Within RPBE, Zr at the Σ9 (221)[1-10] symmetric tilt grain boundary in fcc Rh (one solute atom per 0.87 nm²) (remark: the same calculation in r2SCAN missed its lab check) is found to have a segregation energy from a substitutional site in bulk Rh (negative if bound) (most stable site) of -0.37 eV.